{"formula": "OH-covered SiO2 (101) surface (α-cristobalite model) with 4.9 (Si-O)3Si-OH groups per nm²", "case": "etch step (*O)SiF3 + HF(g) + H2O(g) → *OH + H2O(g) + SiF4(g) (HF breaking the last Si-O back bond, with H2O as the proton's relay; once the site has reacted with 2 HF), 1.63 nm² cell", "xc": "r2SCAN+rVV10", "length of the new O-H bond in the product [Å]": 0.96}